First-principles data

crystal, space group, functional, theoretical energy gap [eV]
hexagonal ordered GaSe₀.₅S₀.₅, P6₃mc, BLYP+D3(BJ), 0.8